DFT results

crystal  symmetry  system  method  remark  result
(110) SnCsS₃ surface  #2  14.4 Å thick film  r²SCAN  -  ionization potential 5.43 eV
KDP-type H₆AsNO₄  -  C at the N position (C_{N}), on 1 of 4 sublattice sites  GGA-PBEsol  doubtful: the cell's symmetry or starting geometry may have kept it from a lower structure  maximum local spin moment 0.187 μ_B
MgV5Ru6  Immm  (001) surface, 12.6 Å film  r2SCAN+rVV10  -  WF 4.96 eV
TiPdNiAl  F-43m  neutral Ti vacancy, 32-atom cell  HSE  -  average DOS within approximately ±0.4 eV of the Fermi level 0.443 states/eV per atom
Ag4Zn5  I4/mmm  Au substituting for Zn (next to 4 Ag and 8 Zn), 1 in 15  r²SCAN  -  substitution energy -0.23 eV
Ta₅S₈  -  Nb at the Ta position (Nb_{Ta}) (site 1 of 3) in a sheet, on 1 of 10 sublattice sites  HSE  -  calculated HOMO-LUMO gap 0.000 eV
strontium peroxide (SrO₂)  #71  (100) face, 10.5 Å thick film  PBEsol+D3(BJ)  -  ionization potential 3.12 eV
(11-20) AlCu₅AgPt surface  #160  6.2 Å thick film  vdW-DF-C09  doubtful: it includes the strain energy of another functional's geometry  surface energy γ 1.91 J m⁻²
SnCuBa  #187  neutral interstitial Sn (Snᵢ), 24 atoms per supercell, pure elements as reference  r²SCAN  -  ΔEf 0.08 eV
thortveitite-type indium germanate  #12  Cr at the Ge position (Cr_{Ge}), on 1 of 8 sublattice sites  GW (G0W0@r2SCAN)  -  calculated HOMO-LUMO gap 2.097 eV
Zn₂Ag₂Ca₃P₄  #164  Na at the Ca position (Na_{Ca}) (next to 3 Ag, 6 P and 3 Zn), on 1 of 9 sublattice sites  GGA-PBEsol  -  substitution energy 1.53 eV
Bi2Te3-type diindium tritelluride  #166  Se at the Te position (Se_{Te}) (6-fold site), on 1 of 21 sublattice sites  HSE06+D3(BJ)  -  average DOS within approximately ±0.4 eV of the Fermi level 0.192 states/eV per atom
(0001) Cu₃Rh₃Ir surface  #176  8.6 Å thick film  HSE  -  calculated electronic band gap 0.00 eV
ordered Mg₀.₅Zn₀.₅SiO₃  #15  -  r2SCAN-L  doubtful: it includes the strain energy of another functional's geometry  ΔHf -2.65 eV per atom
In₃Ag₃Ni₄  #164  -  LDA  -  average DOS within approximately ±0.4 eV of the Fermi level 0.588 states/eV per atom
monazite-type LaAsO4  P21/c  P substituting for As, 1 in 4  r²SCAN  -  substitution energy -4.03 eV
Cu₄Sc₃Si₂  #189  neutral Cu-on-Si antisite (Cu_{Si}), 27 atoms per supercell, pure elements as reference  BEEF-vdW  doubtful: it includes the strain energy of another functional's geometry  ΔEf 1.65 eV
CuLaMgP₂  #156  -  HSE  -  cell parameter a 4.159 angstrom; lattice constant c 6.890 angstrom; ρ 4.646 g cm⁻³; ⟨dNN⟩ 2.587 angstrom; shortest interatomic distance 2.485 angstrom
(10-10) Sn₃Mg₆Ba₂ surface  #189  15.1 Å thick film  HISS  -  average DOS within approximately ±0.2 eV of the Fermi level 0.280 states/eV per atom
(100) AuV surface  #11  8.2 Å thick film  HSE  -  average DOS within approximately ±0.2 eV of the Fermi level 0.445 states/eV per atom
AlIn₂Sr₂  #12  -  r2SCAN+SOC  -  average DOS within approximately ±0.4 eV of the Fermi level 0.446 states/eV per atom
ordered CaRhSn₀.₅Si₀.₅N  #11  -  HSE03  -  average DOS within approximately ±0.4 eV of the Fermi level 0.169 states/eV per atom
Sc2Pd2Sn  R-3m  (0001) surface, 14.7 Å film  r²SCAN  -  WF 3.02 eV
(11-20) BiCoRbCl₆ surface  #149  6.7 Å thick film  r²SCAN  -  CBM depth below vacuum 4.55 eV